Calculated properties

Crystal & System & Theory & Remark & Result \\
\hline
Ge-Si bond breaking by NH2O⁻(aq) in SiGe modeled as a Ge(OH)3-SiH3 cluster & associative attack at 1 molar etchant, with 3 more water molecules included explicitly & ωB97M-V/SMD//B3LYP-D4 & this method missed its lab check & Gibbs energy of the reactant complex relative to the separated reactants (25 °C) -12.6 kJ/mol; Gibbs energy of the first transition state relative to the separated reactants (Ge-O forms, 25 °C) -2.7 kJ/mol; Gibbs energy of the first intermediate relative to the separated reactants (adduct, 25 °C) -4.9 kJ/mol; Gibbs energy of the second transition state relative to the separated reactants (Ge-Si breaks, 25 °C) 86.8 kJ/mol; Gibbs energy of the second intermediate relative to the separated reactants (with the bond broken and a new group on the center, 25 °C) 75.8 kJ/mol; Gibbs energy of the third transition state relative to the separated reactants (H transfer, 25 °C) 79.4 kJ/mol \\
ferroelectric SrBi2Ta2O9 & beryllium atom occupying a bismuth lattice site & r2SCAN & - & Bader charge of the Be atom (defect charge +3) 1.76 e; Bader charge of the Be atom (defect charge -1) 1.76 e \\
the reaction Co(CH3N(CH3)CH2CHN(CH3)CH3)Cl2* → CoCl2* + CH3N(CH3)CH2CHN(CH3)CH3* on Co/Si-terminated CoSi2(110) & - & rev-vdW-DF2 & the barrier may be too low, as DFT didn't follow the whole path & Co-N distance in the transition state (breaking bond) 2.81 Å; magnitude of the transition state's imaginary frequency (rigid slab) 77 cm-1; net Bader charge on the adsorbate in the transition state -0.74 e; zero-point correction to the forward barrier -0.05 eV \\
aqueous conversion of [Mo(C6H4O2)(H2O)4]⁺ (octahedral, quartet, ligand bound by 2 phenolic O) to [Mo(C6H5O2)(OH)(H2O)4]⁺ (octahedral, quartet, ligand bound by 1 phenolic O, protonated at phenolic O) & balanced by liquid water; ligand, in any protonation state: catecholate & ωB97M-V/SMD//B3LYP-D4 with no outer waters & not checked against measurements; a structure keeps a stray imaginary mode & standard Gibbs energy change at 25 °C 23.6 kJ/mol \\
OH-terminated α-cristobalite SiO2(101) with 4.9 single Si-OH groups per nm² & band of the Si-O stretch of OH bonded to Si (one mode per cell) at the reacting site after the step O-H* + Ir(EtCp)(cod) → O-Ir(cod)* + EtCpH (cod = 1,5-cyclooctadiene), A_cell = 1.6 nm² & PBEsol & such values missed their lab check in r2SCAN+rVV10; another conformer than in r2SCAN+rVV10; the product may have lower forms & harmonic wavenumber 906 cm-1 \\
gaseous MgCl(NiPr2) & name: chloro(diisopropylamido)magnesium & B2GP-PLYP-D3(BJ)//ωB97X-D3(BJ) & not checked against measurements & vertical ionization energy 7.56 eV; adiabatic ionization energy 7.30 eV; adiabatic electron affinity 0.50 eV; anion vertical detachment energy 1.46 eV \\
amorphous phase of In2O3 & reaction In-O + CH3OH → In-OCH3 + H-O of one molecule with one In-O bond, at one representative 2.19 Å In–O bond, attacked In coordinated by 6 O, leaving O by 4 In at 97°, 98° and 99° to that bond & r2SCAN on r2SCAN+rVV10 geometries & the same calculation in r2SCAN+rVV10 missed its lab check on reaction energies; a learned potential made the glass; other bonds change too; the search is unsure in glasses with a metal; the molecule splits at another bond first; the attacked bond doesn't fully break & reaction energy (from the free gas and the empty glass, negative if favourable) 3.58 eV \\
one additional Br atom incorporated in an amorphous Ti42Si8N50 matrix & in one cell, at the most stable site, with nearby atoms Ti 2.49, Ti 2.55, Ti 2.71, Ti 2.72, Si 2.75, N 2.78 Å away, without zero-point energy & RPBE on rescaled r2SCAN geometries & not checked against measurements; the glass itself settled at a site, which makes this unsure; a most stable site has a host atom moved to another place, and a lower one may have been missed; a learned potential made the glass & solution energy at the most stable site (per atom, from Br2 gas) -0.30 eV \\
dissociative electron ionisation of isolated Y(NCO)3 (products: Y(NCO)2, NCO⁺, 2 e⁻) & - & ωB97M-V//ωB97X-D3(BJ) & not checked against measurements & thermochemical threshold energy at 0 K 16.99 eV \\
reaction Ru(chd)(CO)3* → Ru(CO)3* + chd* on Ru(10-15) precovered with 5.9 O per nm² & 1.69 nm² cell, chd: 1,3-cyclohexadiene & optB88-vdW//rev-vdW-DF2 & the same calculation in rev-vdW-DF2 missed its lab check on clean surfaces' barriers; the barrier may be far too high, as the path may not begin at the reactant's lowest pose; the layer rearranges into a higher form than its reference, and a lower one may exist; the search may have missed a lower arrangement of the layer; the clean surface was searched harder than the layer; DFT didn't follow the whole path; it binds differently on the clean surface; the clean surface's value is doubtful & energy of the transition state less that on the clean surface, both relative to the gas 2.02 eV \\
diffusion of the pair of substitutional Mg and a vacancy on Al sites along the (112)[1-10] symmetric tilt grain boundary in θ-CuAl2 & - & r2SCAN & not checked against measurements; the defect's lowest form includes an antisite, and might come apart & segregation energy from the same defect in bulk CuAl2 (negative if bound) -0.81 eV \\
bare β-Ga2O3(010) & ordered monolayer of the phosphonic acid C4H11O3P (R-PO(OH)2 → RPO3H* + H*, R = butyl, H* on a surface anion), Γ = 4.37 molecules nm⁻², 3/cell & rev-vdW-DF2 & this kind of calculation missed its lab check; protons moved, so the layer isn't quite the equation's product & monolayer thickness (from the uncoated surface's top atom to the molecules', not counting H) 6.9 Å \\